Computed values

Compound & System & Method & Remark & Result \\
\hline
amorphous HfO2 with 6.7 F per nm² & surface O atom (bonded to H and 3 Hf; 3.3 Å below the adsorbate-free surface's top heavy atom) beside reacted HBr (split into Br (on Hf) and H (on O)), coverage 0.84 per nm² & PBEsol ΔSCF on r2SCAN+rVV10 geometries & its lab check passed, but had no case like this; one small patch, and a learned potential made the glass; the surface is metastable, as it has a lower form; other products may be lower & O 1s BE (vs. E_vac of the adsorbate-free surface, one-point calibration to experiment) 537.96 eV; O 1s binding energy shift relative to the substrate peak 2.18 eV \\
a-SiO2 with F coverage of 4.1 nm⁻² & surface O atom (bonded to Si, and to C of the adsorbate; 1.7 Å below the adsorbate-free surface's top heavy atom) beside reacted CF2 (inserted into a surface Si-O bond), adsorbed at an areal density of 0.69/nm² & HSE06 ΔSCF on r2SCAN+rVV10 geometries & its lab check passed, but had no case like this; one small patch, and a learned potential made the glass; the surface is metastable, as it has a lower form; other products may be lower & O 1s BE (vs. E_vac of the adsorbate-free surface, one-point calibration to experiment) 539.34 eV; O 1s binding energy shift relative to the substrate peak 0.54 eV \\
hydroxylated (0001) slab of hexagonal La2O3 (OH coverage: 10.0 nm⁻²) & O atom (bonded to Mo, and to La of the surface) of intact adsorbed MoO2Cl2, adsorbed at an areal density of 0.83/nm² & r2SCAN ΔSCF on r2SCAN+rVV10 geometries & its lab check passed, but had no case like this; one of several forms of this termination; the surface is metastable, as it has a lower form; partly dissociated, with a bond stretched by over 18%; a bond of the surface opens; a little less sure, as it converged slowly & O 1s BE (vs. E_vac of the adsorbate-free surface, one-point calibration to experiment) 534.17 eV \\
hydroxylated (001) face of anatase-phase TiO2 bearing 4.7 terminal OH groups per square nanometer & O atom (bonded to C and Si, and to Ti of the surface; one of 2 alike) of intact adsorbed Si(nPr)(OMe)3, adsorbed at an areal density of 0.78/nm² & HSE06 ΔSCF on r2SCAN+rVV10 geometries & its lab check passed, but had no case like this; the real surface's full reconstruction is left out & O 1s BE (vs. E_vac of the adsorbate-free surface, one-point calibration to experiment) 537.67 eV; O 1s binding energy shift relative to the substrate peak 1.92 eV \\